Simulation summary

According to PBE+D3(BJ), Mo4S7Se (space group P3m1) (at 3 GPa) has a ΔV/V of -4.633 %.
According to DFT (r2SCAN), Ba2YCu3O8 (space group P4/mmm) has an a-axis lattice constant of 3.880 angstrom, a unit cell dimension c of 11.42 angstrom, a crystallographic density D_x of 6.586 g/cm^3, an average distance from each atom to its closest neighbor of 2.103 angstrom, a shortest O–neighbor distance in the first coordination shell of 1.940 angstrom and a longest O–X distance (X = first-shell neighbor) of 2.008 angstrom.
According to DFT (PBEsol), hcp Fe (+3% [11-20] uniaxial strain) (remark: doubtful) has a N(E) within ~0.2 eV of E_F of 1.266 states/eV per atom and a ⟨v_F⟩ of 3.536 10⁵ m/s.
At the PET-OMat-S (machine-learned potential) level, Zn5Ga (space group R32) shows a formation enthalpy of 0.02 eV per atom.
At the DFT (PBE) level, In2AlP2As (space group P3m1) (+1.5% biaxial strain in the (0001) plane) shows an average volume per atom of 26.0 Å3/atom.
At the revPBE level, cubic SnTe (under biaxial strain of +2% in the (110) plane, other dimensions fixed) shows a strain energy of 7.339 meV/atom and a direction-averaged in-plane stress σ_ip (positive for tension) of 1.674 GPa.
At the DFT (PBE) level, NaMgSb (space group P4/nmm) shows a lowest optical phonon frequency at Γ (imaginary shown as negative) of 75.76 cm^-1.
According to SevenNet-l3i5 (machine-learned potential), IrPtAgAl (space group P4mm) has a lowest optical phonon frequency at Γ (imaginary shown as negative) of 65.14 cm^-1.
According to DFT (PBE), Ga2AsSb (space group Pmm2) (+1% (001) biaxial strain) has a longest Sb–X distance (X = first-shell neighbor) of 2.705 angstrom and a strain perpendicular to the (001) plane of -0.901 %.
According to DFT (PBEsol), GaAl2As3 (space group Imm2) (+2% (001) biaxial strain) has an average volume per atom of 23.4 Å3/atom.
According to PET-OMat-S (machine-learned potential), SbFe3O6 (space group R3) has a single-crystal elastic constant C44 of 34.47 GPa, an isotropic Poisson ratio (VRH) of 0.351, a polycrystalline P-wave velocity of 6.140 km s⁻¹, a transverse elastic wave velocity in the polycrystal of 2.945 km s⁻¹ and a Θ_D (elastic) of 436.9 K.
According to WC, tetragonal NbRu (ε = +1% along [110], all other strain components zero) has a N(E) within ~0.2 eV of E_F of 1.171 states/eV per atom and a ⟨v_F⟩ of 4.602 10⁵ m/s.
According to PET-OMat-S (machine-learned potential), CaMnSSe (space group R3m) (remark: not the ground state) has a lowest optical phonon frequency at Γ (imaginary shown as negative) of 101.0 cm^-1.
At the DFT (PBE) level, PbZnTe2 (space group P63mc) shows an average volume per atom of 37.9 Å3/atom.
At the SevenNet-0 (machine-learned potential) level, SiGe (space group P3m1) shows an average volume per atom of 21.9 Å3/atom.
According to DFT (PBEsol), TiTaCo2Al8 (space group Imm2) (+2% (001) biaxial strain) has an a-axis lattice constant of 4.131 angstrom, a b-axis length of 6.972 angstrom, a unit cell dimension c of 12.17 angstrom, a crystallographic density D_x of 5.330 g/cm^3, an average distance from each atom to its closest neighbor of 2.610 angstrom and a shortest Ti–neighbor distance in the first coordination shell of 2.656 angstrom.
According to r2SCAN+rVV10, an atomically thin sheet of SnSSe (remark: doubtful: the differences between the cells may be largely numerical noise or rounding) has an effective mass of electrons of 0.34 m_e.
According to DFT (PBE), Ag2InAlO4 (space group P-6m2) has a formation enthalpy of -1.41 eV per atom.
At the DFT-LDA level, zinc blende CdS (-3% (111) biaxial strain) shows a m_h* (harmonic average over directions) of 0.239 m_e. When unstrained CdS (wurtzite, zincblende) is measured, the hole mass is 0.8 m_e (300 K).
At the MACE-MPA-0 (machine-learned potential) level, Ag2CuAl (space group P3m1) shows a Hill-averaged shear modulus G_H of 31.74 GPa, an isotropic Young's modulus in the Voigt–Reuss–Hill (VRH) scheme of 85.18 GPa, a single-crystal elastic constant C11 of 123.0 GPa, a single-crystal elastic constant C12 of 70.38 GPa, a single-crystal elastic constant C13 of 65.99 GPa and a single-crystal elastic constant C33 of 161.2 GPa.
At the DFT (PBEsol) level, CoCO3 (space group R-3c) (+1.5% [0001] uniaxial strain) shows a maximum site-projected spin moment of 2.500 μB.
According to rigid-ion Morse (force field), TiSiO4 (space group C2) (under biaxial strain of +1.5% in the (001) plane, other dimensions fixed) has a strain energy of 6.885 meV/atom and a direction-averaged in-plane stress σ_ip (positive for tension) of 3.578 GPa.
According to DFT (PBEsol), Nb2O2F3 (space group C2/c) (+1% (001) biaxial strain) has a longest F–X distance (X = first-shell neighbor) of 2.104 angstrom and a strain perpendicular to the (001) plane of -0.991 %.
At the DFT (PBEsol) level, TiW2 (space group Fmmm) shows a formation enthalpy of -0.03 eV per atom.